Computed values

compound, space group, measured, theory, result
Ga1 O1 Ti3, Cmcm, -, r2SCAN meta-GGA, density 5.67 g/cm³; energy above competing phases -21 meV/atom; cohesive energy 5.40 eV/atom; states at Fermi level 0.65 per eV per atom
Al1 Pt1 Y4, F4̄3m, -, r2SCAN meta-GGA, density 6.08 g/cm³; energy above competing phases -9 meV/atom; cohesive energy 4.97 eV/atom; states at Fermi level 0.92 per eV per atom
Pr3Pd2Ge3, Cmcm, -, r2SCAN meta-GGA, density 7.61 g/cm³; energy above competing phases 7 meV/atom; states at Fermi level 0.32 per eV per atom
In7 Pt3, Im3̄m, -, r2SCAN meta-GGA, density 10.74 g/cm³; energy above competing phases 14 meV/atom; cohesive energy 3.92 eV/atom; states at Fermi level 0.19 per eV per atom
AgZn2InS4, I-42m, -, r2SCAN meta-GGA, density 4.56 g/cm³; energy above competing phases 18 meV/atom; cohesive energy 3.25 eV/atom
Sc1 Zr7, Immm, -, r2SCAN meta-GGA, density 6.03 g/cm³; energy above competing phases 26 meV/atom; cohesive energy 5.47 eV/atom; states at Fermi level 0.56 per eV per atom
PdSe2, C2/c, "PdSe2 (distorted pyrite-type orthorhombic, Pbca): density = 6.77 g/cm³", r2SCAN meta-GGA, density 6.96 g/cm³; energy above competing phases -36 meV/atom; cohesive energy 3.37 eV/atom
NaO, Pm-3m, "NaO (hexagonal, P-62m): density = 2.6 g/cm³", r2SCAN meta-GGA, density 2.88 g/cm³; energy above competing phases 377 meV/atom; cohesive energy 2.78 eV/atom; states at Fermi level 0.37 per eV per atom
Ge1 O7 Y3, C222₁, -, r2SCAN meta-GGA, density 5.41 g/cm³; energy above competing phases 92 meV/atom; cohesive energy 6.38 eV/atom
Lu1 Pd1 Sn1, P6̄2m, -, GGA-PBEsol, density 10.91 g/cm³; energy above competing phases -106 meV/atom; states at Fermi level 0.36 per eV per atom
ScRhGa3, Pm-3m, -, r2SCAN meta-GGA, density 7.39 g/cm³; energy above competing phases 17 meV/atom; cohesive energy 4.32 eV/atom; states at Fermi level 0.40 per eV per atom
Al1 O4 V1, Cmcm, -, r2SCAN meta-GGA, density 3.65 g/cm³; energy above competing phases 21 meV/atom; cohesive energy 6.11 eV/atom
B1 Co6 Ta2, Fm3̄m, -, r2SCAN meta-GGA, density 12.06 g/cm³; energy above competing phases 92 meV/atom; cohesive energy 5.73 eV/atom; states at Fermi level 0.46 per eV per atom
ordered Hg₀.₅Cd₀.₅O, C2/m, -, r2SCAN meta-GGA, density 8.97 g/cm³; energy above competing phases -16 meV/atom
Ge1 La1 Se3, P2₁/c, -, r2SCAN+rVV10, density 5.61 g/cm³; energy above competing phases 2 meV/atom; cohesive energy 4.62 eV/atom
CaPtSn, Pnma, -, r2SCAN meta-GGA, density 8.75 g/cm³; energy above competing phases -81 meV/atom; cohesive energy 4.68 eV/atom; states at Fermi level 0.38 per eV per atom